When a neutral Ga vacancy (VGa) (site 1 of 2) in GaAl2As3 (Pm) (simulation box of 24 atoms) is calculated with r2SCAN, the mean outward shift of the defect site's first shell of neighbours is -0.040 Å and the largest shift of a host atom is 0.143 Å.

We ran HSE06 on neutral Cu at an interstitial site (Cu_i) in Li2InAlSe4 (I-42m) (supercell size: 40 atoms, reference: pure elements) (remark: doubtful: it includes the strain energy of another functional's geometry) and found that its defect formation energy is 1.7 eV.

When Zn replacing Co (ZnCo) in Co4SnSb12 (Im-3) (1 in every 8 substituted) is calculated with r2SCAN, the lattice constant a is 9.217 Å, the mean distance from the doped site to its 6 nearest neighbours is 2.761 Å and the change in volume per atom is 2.584 %.

When Fe3Pt (P63/mmc) is calculated with HSE06, the computed band gap is 0.0 eV.

When Pd5S2(001) surface (C2/c) (film thickness 10.7 Å) is calculated with r2SCAN, the surface energy is 0.8 J/m².

We ran AM05 on Ta substituting for Zn in LiNbO3-type ZnTiO3 (R3c) (1 in 8) and found that its net spin moment of the cell is 3 μB and its largest spin moment on one atom is 0.393 μB.

We ran r2SCAN on Mg3ScNi4(110) surface (P4/mmm) (film thickness 10.9 Å) and found that its mean distance to the nearest neighbour is 2.574 Å, its distance between the film's outermost nuclei is 9.095 Å and its shortest distance between two atoms is 2.474 Å.

We ran PBEsol on P replacing Se (PSe) (4-fold site) in Chevrel-phase Mo6BiSe8 (1 in every 16 substituted) and found that its substitution energy is 0.6 eV.

When LaYLu2O6 (Pmn21) is calculated with MACE-MPA-0 (machine-learned potential), the bulk modulus is 145 GPa.

We ran HSE06 on a neutral S vacancy (VS) (site 7 of 7) in Pb4Sn4S7Se (Pm) (supercell size: 32 atoms, reference: pure elements) (remark: doubtful: it includes the strain energy of another functional's geometry) and found that its defect formation energy is 1.9 eV.

When HgGa2S2Se2 (C2) is calculated with DSH, the computed widest gap near the Fermi level is 2.573 eV and the computed gap between filled and empty levels is 2.573 eV.

We ran HSE06@PBE on zinc blende cadmium selenide and found that its computed band gap is 1.4 eV. As measured, it has a band gap of 1.7 eV (zincblende, 300 K).

We ran PBEsol on Al4Ni3Ag (P-4m2) and found that its density of states within about 0.4 eV of the Fermi level is 0.352 states/eV per atom.

When Hg replacing Ga (HgGa) (site 2 of 2) in In3Ga2P4As (Cm) (1 in every 6 substituted) is calculated with HSE06 (remark: doubtful: it includes the strain energy of another functional's geometry), the substitution energy is 2.1 eV.

We ran PBEsol on the (111) surface of NbRh3 (Pm-3m) (6.7 Å film) and found that its computed band gap is 0.0 eV.

We ran HSE06 on a neutral Te vacancy (VTe) (site 2 of 2) in Ta2WSe4Te2 (P3m1) (simulation box of 36 atoms) (remark: doubtful: the cells may differ in a second way, such as a distortion that only some of them made, so their differences needn't come from the stated change) and found that its density of states within about 0.4 eV of the Fermi level is 0.382 states/eV per atom.

We ran AM05+U on NaErO2 (R-3m) and found that its largest spin moment on one atom is 2.940 μB.

When Y3Cu2In3(10-10) surface (P-62m) (film thickness 6.5 Å) is calculated with PBEsol, the work function is 3.3 eV.

We ran r2SCAN on Ru replacing Cu (RuCu) in wurtzite-stannite Cu2HgSiS4 (1 in every 8 substituted) and found that its net spin moment of the cell is 3 μB and its largest spin moment on one atom is 1.911 μB.

We ran HSE12 on BaRhIrSn2 (I-4m2) and found that its density of states within about 0.4 eV of the Fermi level is 0.252 states/eV per atom.

When the (001) surface of VNiGe (P21/m) (20.1 Å film) is calculated with r2SCAN+rVV10, the density of states within about 0.2 eV of the Fermi level is 0.656 states/eV per atom.

We ran vdW-DF2 on Si replacing As (SiAs) (site 1 of 2) in CaAsSe3 (P1) (1 in every 6 substituted) (remark: doubtful: it includes the strain energy of another functional's geometry) and found that its substitution energy is 0.2 eV.

We ran r2SCAN+D3(BJ)-ATM on Ti2TaNb8 (C2/m) and found that its volume is 18 Å³ per atom.

We ran HSE06 on Ga2SSeTe(010) surface (Cc) (film thickness 6.9 Å) and found that its computed band gap is 1.9 eV.

When a neutral Y vacancy (VY) (site 2 of 2) in Y2ScInN4 (C2/m) (supercell size: 32 atoms, reference: pure elements) is calculated with AM05 (remark: doubtful: it includes the strain energy of another functional's geometry), the defect formation energy is 8.7 eV.

We ran PBEsol on ordered Mg0.75Zn0.25Au(110) surface (P4/mmm) (film thickness 4.6 Å) and found that its surface energy is 0.9 J/m².

We ran r2SCAN on Ru3Ga2Al(100) surface (Cmmm) (film thickness 4.2 Å) and found that its mean distance to the nearest neighbour is 2.467 Å, its distance between the film's outermost nuclei is 2.972 Å and its shortest distance between two atoms is 2.384 Å.

When N replacing O (NO) in SrScPO (Pmc21) (1 in every 8 substituted) is calculated with PBEsol, the substitution energy is 4.6 eV.

We ran r2SCAN on PtNb2Te6 (C2/m) (remark: doubtful: it includes the strain energy of another functional's geometry) and found that its energy of formation is -0.5 eV per atom.

We ran PBEsol on a neutral Na vacancy (VNa) in NaCeSe2 (R-3m) (simulation box of 28 atoms) and found that its net spin moment of the cell is 6 μB and its largest spin moment on one atom is 0.863 μB.

When Y5Te(110) surface (P4/mmm) (film thickness 10.7 Å) is calculated with HSE06, the work function is 2.8 eV.

We ran r2SCAN+D3(BJ) on Ge replacing B (GeB) in a sheet of AgBSe2 (1 in every 8 substituted) and found that its net spin moment of the cell is 1 μB and its largest spin moment on one atom is 0.137 μB.